gas-phase reaction between NbCl5 and SiHCl yielding the insertion product Nb(SiHCl2)Cl4; r2SCAN-D4//ωB97X-D3(BJ) (remark: the same calculation in ωB97M-V missed its lab check on transition metals' reaction enthalpies; an atom bridges the metal and another atom in the product); reaction enthalpy ΔHr (298 K) -195.9 kJ mol⁻¹
the gas-phase reaction VCl3Br → VCl3 + Br; a collision-limit estimate on CCSD(T)//PBE0-D3(BJ) (remark: not checked against measurements; the program warned about an electronic state); common logarithm of an upper bound on the high-pressure-limit rate constant in s⁻¹ at 200 °C -9.8; common logarithm of an upper bound on the high-pressure-limit rate constant in s⁻¹ at 300 °C -5.2; common logarithm of an upper bound on the high-pressure-limit rate constant in s⁻¹ at 400 °C -1.9
silanol-terminated alpha-cristobalite SiO2 (101) surface, 4.9 OH nm⁻², all single silanols, etch step (*O)SiF3 + HF(g) + HF(g) → *OH + HF(g) + SiF4(g) (HF breaking the last Si-O back bond, with a second HF as the proton's relay; once the site has reacted with 2 HF), periodic surface cell, 1.63 nm² in area; r2SCAN+rVV10; ΔZPE for co-adsorbing both reactant molecules prior to reaction 0.17 eV; zero-point energy correction to the reaction energy, from separated reactants to separated products 0.07 eV
ordered Hf0.5Zr0.5O2 (#7), S replacing O, O site, CN = 2 Hf + 1 Zr, ⟨d⟩ = 2.11 Å, M = 1 μB (q = +3) and 0 μB (q = +2), metastable geometry for q = +2; hybrid DFT (HSE06) (remark: one charge is never the lowest (negative U); the carrier changes its orbital on the way; the host also self-traps holes; such barriers missed their lab check, and real ones can be far lower); nonradiative hole capture barrier in the Marcus approximation, charge state +2 before capture 0.05 eV
H-covered Ge(100)-p(2×1) with all dimers doubly occupied (one H per dimer Ge), In atom (in C2H6In; bonded to 2 C, and to Ge of the surface) of reacted InMe3 (split into C2H6In (on Ge) and CH3 (on Ge)), adsorbed at a surface density of 0.78 × 10¹⁴ per cm²; PBEsol ΔSCF on r2SCAN+rVV10 geometries (remark: its lab check passed, but had no case like this; its calibration, in a metal, may not carry over; other products may be lower); EB(In 3d5/2) (adsorbate-free surface E_vac = 0, calibrated to one experimental line) 449.22 eV
zircon (ZrSiO4), B replacing Si; DD-RSH-CAM (remark: the carriers may be the host's own; a charge may not be stable; a further charge may be stable; this method missed its lab check); highest stable charge state 2 e
*CH3CH2I → *CH2CH2I + *H on Rh(111) predosed with chlorine to 6.0 atoms nm⁻², slab area 1.01 × 10⁻¹⁴ cm² per cell; harmonic transition-state theory on r2SCAN+rVV10//rev-vdW-DF2 (remark: the same calculation in rev-vdW-DF2 missed its lab check on clean surfaces' barriers; any barrier to entering the layer is left out; the slab's lower magnetic state isn't used); log10 γ (reaction probability per gas-phase collision with the surface, no blocking by the layer, 300 °C) -3.2
bulk ZnSe (F-43m) in which I substitutes for 6.25% of the Se (N_I = 1.4×10²¹ cm⁻³), neutral dopants in a periodic supercell, undoped r2SCAN lattice parameters, without SOC; HSE06 on r2SCAN geometries (remark: not checked against measurements); Fermi velocity relative to that of the undoped band, corrected for supercell zone folding 1.02; spectral weight of the unfolded band at the Fermi surface 95 %; proportion of the band's wavefunction weight on I sites at E = EF 2.3 %; pre-doping band weight on the replaced atom at EF 2.7 %
Zn-doped Ge (Fd-3m, 6.8×10²⁰ cm⁻³, 1.56 at.% substitutional Zn), neutral dopants in a periodic supercell, undoped r2SCAN lattice parameters, without SOC, CBM taken at L; DFT (r2SCAN) (remark: the same calculation in HSE06 missed its lab check; the band edge that is followed isn't the host's outermost in this method); calculated band gap change of the undoped host at the same hole concentration in a jellium background 0.015 eV
Si-Si bond cleavage in Si(OH)3-SiF3 (a cluster model of silicon) by HF in aqueous solution, explicit solvation by 3 further H2O, 1 mol dm⁻³ etchant, by an associative mechanism; ωB97M-V/C-PCM//B3LYP-D4 (remark: this method missed its lab check; the change with temperature is unreliable); log₁₀(k_TST/s⁻¹) per bond (80 °C, [etchant] = 1 M) 4.3
SiO2/Si0.75Ge0.25(001) system with the in-plane lattice parameter fixed to that of Si, O atom (bonded to 2 Si at 1.59 to 1.70 Å with an angle of 163°; 2.4 Å from the defect's centre; 0.4 Å into the Si0.75Ge0.25 from the interface) at a Ge vacancy (charge -1; spin moment 1 μB; 2.1 Å into the Si0.75Ge0.25 from the interface) in a stack; HSE06 ΔSCF (remark: atoms' shifts narrowly missed their lab check; one small model of the interface; the alloy is an ordered stand-in; the mean of any spin-split line; includes this model's interface dipole); ΔEB(O 1s) referenced to the average line position inside the a-SiO2 layer without the defect -2.17 eV
oxygen interstitial near the interface between orthorhombic Hf0.5Zr0.5O2(100) and amorphous SiO2, 4.8 Å deep in the amorphous SiO2 measured from interface #1, number of Si bonds 2 for charge 0 e and 2 for charge -2 e; DFT (r2SCAN) (remark: one site in one model; the defect moves or rebonds away from this site; its depth differs with its charge; the same calculation in HSE06 missed its lab check); (0/-2) charge transition level above the VBM of orthorhombic Hf0.5Zr0.5O2 2.33 eV
SiO2/GaN(1-100), Si atom (bonded to 4 O at 1.59 to 1.85 Å; 2.7 Å from the defect's centre; 5.6 Å into the amorphous SiO2 from the interface) at an O vacancy (charge +2; 5.5 Å into the amorphous SiO2 from the interface) in a stack; r2SCAN ΔSCF on HSE06 geometries (remark: atoms' shifts narrowly missed their lab check; one small model of the interface; the frozen core made Si's shifts 12% too large in test molecules); Si 2p CLS vs. the same atom with the defect absent 2.47 eV
gaseous SnCl3(OtBu), name: (tert-butoxo)trichlorotin; binary-encounter-Bethe (BEB) theory on G0W0 levels//ωB97X-D3(BJ) (remark: not checked against measurements); electron-impact ionisation rate coefficient for Maxwellian electrons at kT = 2 eV 3.7e-16 m³/s; electron-impact ionisation rate coefficient for Maxwellian electrons at kT = 3 eV 3.9e-15 m³/s; electron-impact ionisation rate coefficient for Maxwellian electrons at kT = 5 eV 3e-14 m³/s; electron-impact ionisation rate coefficient for Maxwellian electrons at kT = 10 eV 1.7e-13 m³/s
otherwise H-covered Si(110), band of the Ge-Cl stretch of Cl bonded to Ge (one mode per cell) at the reacting site after the step SiHCl3(g) → SiHCl2* + Cl* (at two bonded surface atoms (bare Ge and bare Ge)), 1.3 nm² cell; r2SCAN+rVV10 (remark: the product may have lower forms); harmonic vibrational frequency 366 cm⁻¹; harmonic frequency ω of the deuterated analog (D for H) 363 cm⁻¹
hexagonal Re (#194), under uniaxial tension along [10-10], all other stress components relaxed; DFT (r2SCAN) (remark: in r2SCAN the structure is unstable, or nearly so, even before it's strained); volume change at 1% tensile strain 0.4 %; volume change at 2.5% tensile strain 1.0 %; volume change at 5% tensile strain 2.1 %; volume change at 7.5% tensile strain 3.1 %; volume change at 10% tensile strain 4.2 %; volume change at 12.5% tensile strain 5.3 %